Computed values

[a learned potential, quasi-harmonic to first order, on a structure that the potential relaxed and DFT didn't] NaBaLaCl6 (P3): MLIP-predicted CLTE at room temperature, averaged over the three axes = 22.7 ×10⁻⁶ K⁻¹, MLIP-predicted mode-averaged Gruneisen parameter at room temperature = 1.66, thermal pressure coefficient αK_T at room temperature (MLIP) = 2.58 MPa/K, linear thermal expansion coefficient along the a axis at room temperature from a machine-learning potential = 26.0 ×10⁻⁶ K⁻¹, αb (300 K, MLIP) = 26.0 ×10⁻⁶ K⁻¹, MLIP-predicted c-axis CTE at room temperature = 16.0 ×10⁻⁶ K⁻¹